DFT results

rev-vdW-DF2 gives Ni(cyclo[CCHCHCHCH]) adsorbed on Si-terminated NiSi2(111) precovered with 15.6 Ni per nm² (slab area 1.15 × 10⁻¹⁴ cm² per cell) a shortest bond from adsorbate Ni to surface Ni of 2.38 Å, a shortest bond from adsorbate Ni to surface Si of 2.52 Å, a shortest bond from adsorbate C to surface Ni of 1.91 Å, a longest C-C bond length within the adsorbate of 1.46 Å and a Ni-C bond length within the adsorbate of 2.09 Å.